stibnite diantimony trisulfide (Pnma), Mg-on-Sb substitution (Mg_{Sb}), site 4c at 0.35 0.25 0.97, in the growth that favours it most
functional: r2SCAN+rVV10 with HSE06 band edges
remark: further charges may be stable
formation energy in the +1 charge state with the Fermi level at the valence band maximum: 0.75 eV
formation energy in the -1 charge state with the Fermi level at the valence band maximum: 1.30 eV

wurtzite GaN (P63mc), Ca on Ga's site next to Sc on Ga's site
functional: r²SCAN
E_bind for (Ca_{Ga}–Sc_{Ga})[0] formed from Ca_{Ga}[0] + Sc_{Ga}[0] (positive means attraction): 0.01 eV
E_bind for (Ca_{Ga}–Sc_{Ga})[−1] formed from Ca_{Ga}[−1] + Sc_{Ga}[0] (positive means attraction): 0.03 eV

Hg2CdZnS4 (I-42m), neutral S vacancy, S-rich
functional: r²SCAN
formation energy without structural relaxation: 3.05 eV
net magnetic moment change Δμ: 0.0 Bohr magnetons

BaPdS2 (Cmcm), interstitial H
functional: r2SCAN+rVV10 with HSE06 band edges
remark: further charges may be stable
ZPL position for hole capture by a center of charge 0: 1.00 eV
relaxation energy E_rel (hole capture, initial charge 0): 0.36 eV
Eem (radiative h⁺ capture, initial charge 0): 0.64 eV
300 K emission peak width (FWHM) for capture of a VBM hole by the 0 charge state: 0.33 eV

cesium tetrabromomanganate (Cs2MnBr4) (Pnma), (100)-oriented surface, top layer Cs, then Br and Cs
functional: r2SCAN+U+rVV10
Cs surface-atom displacement along the outward normal, referenced to the slab center: -0.08 Å

(10-10)-oriented 4H-strontium manganese trioxide surface, top layer a half layer of Sr2O2, then 2 O, from the bulk band edges
functional: HSE06
EA: 2.15 eV

fluorite-type gold dialuminide, neutral Au vacancy (V_{Au}), Au-rich
functional: r²SCAN
formation energy without structural relaxation: 3.24 eV

Cu2GeTe3 (Imm2), neutral Ge vacancy, Ge-rich
functional: r2SCAN+rVV10
formation energy without structural relaxation: 1.18 eV
net magnetic moment change Δμ: 0.0 Bohr magnetons

AgZnGaTe3 (Cm), Ag vacancy (V_{Ag})
functional: r2SCAN+rVV10 with HSE06 band edges
acceptor level (−1/0) above Ev: 0.03 eV
acceptor level (−1/0) below Ec: 0.94 eV

(110)-oriented Mg2InPN4 surface (Pmn21), top layer In, then N, from the bulk band edges
functional: r²SCAN
EA: 2.05 eV

Al7BN8 (Cm), As-on-Al substitution (As_{Al}), site 4b at 0.34 0.24 0.17
functional: HSE06
transition level (0/+2) above Ev: 3.09 eV
transition level (0/+2) below Ec: 1.97 eV
transition level (−2/0) above Ev: 4.24 eV
transition level (−2/0) below Ec: 0.82 eV

Sr4AlNbO8 (P21/c), La-on-Sr substitution (La_{Sr}), site 4e at 0.21 0.22 0.55, in the growth that favours it most
functional: r2SCAN with HSE06 band edges
remark: further charges may be stable
formation energy in the +1 charge state with the Fermi level at the valence band maximum: -3.77 eV

ScCu2Si2 (I4/mmm), (001) surface, ending in half a plane of Sc over Si
functional: r²SCAN
isotropic surface stress f (tensile positive): 1.3 N/m

(010)-oriented ordered HgTe0.25S0.75 surface (Pmn21), top layer Hg, then Te
functional: r2SCAN+rVV10
surface energy σ: 0.27 J/m²

Al2Si2O7 (C2/c), Si vacancy (V_{Si}), in the growth that favours it most
functional: r2SCAN with HSE06 band edges
remark: further charges may be stable
ΔHf (EF = E_VBM + Eg/2): 6.52 eV

(110)-oriented Ca6InO8 surface (Fm-3m), top layer Ca2InO4, then 2 O
functional: r²SCAN
workfunction: 5.14 eV

NaCaSiO3(OH) (P21), Ca vacancy
functional: r2SCAN with HSE06 band edges
double acceptor level (−2/−1) above Ev: 2.72 eV
double acceptor level (−2/−1) below Ec: 3.57 eV

SrCaTeSe (R3m), Fe-on-Ca substitution (Fe_{Ca}), in the growth that favours it most
functional: r2SCAN+rVV10 with HSE06 band edges
ΔHf (EF = E_VBM + Eg/2): 1.26 eV

(010)-oriented CaZnO2 surface (Pna21), top layer O, then CaZn, O and CaZnO, from the bulk band edges
functional: r²SCAN
ionization potential (IP): 4.91 eV

ordered Cd0.75Zn0.25S (P-43m)
functional: r²SCAN
first-neighbor distance r(Zn–S): 2.36 Å
first-neighbor distance r(Cd–S): 2.54 Å

GaPSeS3 (P1), S vacancy (V_{S}), site 1a at 0.36 0.86 0.26
functional: HSE06
double donor level (+1/+2) above Ev: 0.61 eV
double donor level (+1/+2) below Ec: 2.52 eV
donor level (0/+1) above Ev: 0.64 eV
donor level (0/+1) below Ec: 2.50 eV
acceptor level (−1/0) above Ev: 2.31 eV
acceptor level (−1/0) below Ec: 0.82 eV

(114)-oriented ordered MgTe0.75Se0.25 surface (P-4m2), top layer Mg4Te3Se, then Mg4Te3Se, from the bulk band edges
functional: r2SCAN+rVV10
ionization potential (IP): 6.13 eV

Ca2Ti3O8 (C2/m), Ca antisite on the Ti site (Ca_{Ti}), site 4h at 0 0.27 0.5
functional: r2SCAN with HSE06 band edges
remark: further charges may be stable
unpaired electron count at charge -1: 1
unpaired electron count at charge -2: 0.00

BiCd2O2(AsO4) (Cmc21), (130) surface, ending in CdO over O, from the bulk band edges
functional: HSE06
ionization potential (IP): 6.82 eV